Crystal & Space group & Functional & Remark & Average volume per atom [A^3/atom] \\
\hline
W$_2$Mo$_4$Co$_3$Ru & Amm2 & GGA-PBEsol & doubtful & 13.8 \\
In$_2$GaAl$_2$P$_5$ & I-4m2 & GFN1-xTB (tight binding) & - & 23.4 \\
Be$_3$HgTe$_4$ & P-43m & GFN1-xTB (tight binding) & - & 23.8 \\
Ti$_4$IrCu & P4/mmm & HSE06 hybrid DFT & - & 15.3 \\